Simulation summary

the gas-phase oxidative addition IrCp(CO) + HBr → IrHCpBr(CO) was studied in ωB97X-D3(BJ), where its Hirshfeld atomic charge q(Ir) in the product equals 0.13 e.